Computed values

Ag2BiIClF3(0 1 3) surface (space group P-1); DFT-r2SCAN (remark: perhaps lowered by a distortion); E_surf 0.1 J m⁻²
Ti2Cd2B3 (space group R-3m), (0001) surface; DFT-r2SCAN (remark: on (0001), nearest to Cd); activation barrier E_a for dissociative adsorption of H2(g) calculated with the r2SCAN functional 1.71 eV; r²SCAN transition state energy for dissociative chemisorption of H2 1.71 eV
NiTi(PO4)2 (space group C2/m); DFT-r2SCAN; computed min. direct gap 1.72 eV
InSb31O48 (space group P1); r2SCANh; computed bandgap 3.0 eV
LaMn2AsN(1 1 2) surface (space group Cmcm); DFT-r2SCAN (remark: on (112), with the saddle 0.08 eV below the gas); activation barrier E_a for dissociative adsorption of NH3(g) calculated with the r2SCAN functional 0.00 eV
HgIn2SnP4 (space group P-42m); r2SCAN+rVV10; average volume per atom 25 Å³ per atom
RhPd3ZnIn3 (space group P4/nmm); DFT-r2SCAN; total magnetic moment per atom 0.0 Bohr magnetons per atom
La3YO5Te (space group P3m1); the study of doping limits (r2SCAN, against HSE06's band edges); p-type pinning energy relative to the VBM -0.65 eV; n-type doping limit below the conduction band minimum 0.20 eV
Y2Sc2HfN5 (space group R-3m); DFT-PBEsol; total magnetic moment per atom 0.0 Bohr magnetons per atom
Hg2In8SnSe3S13 (space group Cm); r2SCAN+rVV10; crystallographic density D_x 5.43 g/cm³; E_hull (compound itself excluded from the hull) 7 meV atom⁻¹; cohesive energy 3.41 eV per atom
Li2Ga2TiGeO8(1 0 0) surface (space group P2_12_12_1); DFT-r2SCAN; E_surf 0.9 J m⁻²
Ti5NbN4(1 2 0) surface (space group Pmmm); DFT-r2SCAN; E_surf 2.2 J m⁻²
GdAg8Ga7O8S8 (space group P1); DFT-r2SCAN; average volume per atom 18 Å³ per atom
MgVO2 (space group P2/m); DFT-HSE06; computed min. direct gap 3.26 eV
PrScS3 (space group Pnma); DFT-r2SCAN; crystallographic density D_x 4.15 g/cm³; E_hull (compound itself excluded from the hull) -16 meV atom⁻¹
Ca10(AsO4)6(O2) (space group P1); r2SCAN+rVV10; average volume per atom 13 Å³ per atom